Simulation summary

* AlGaGeO5 (#36): HSE06 (remark: doubtful: it includes the strain energy of another functional's geometry) energy of mixing from Ga2GeO5 and Al2GeO5 in the Cmcm structure 5.29 meV/atom
* Al3GaGe2O10 (Cm): PBEsol energy of mixing from Ga2GeO5 and Al2GeO5 in the Cmcm structure 4.682 meV/atom